According to HSE06, a Ga dangling bond (backed by three As) with added H near the interface of Al2O3 on In0.5Ga0.5As(110) (0.8 Å into the In0.5Ga0.5As from interface 2, lower (110) face of In0.5Ga0.5As against Al2O3) (remark: one site in one model; shallow levels aren't counted; a lower structure may be missing) has a charge state with the lowest formation energy at every Fermi level in the In0.5Ga0.5As gap of 0.00 e.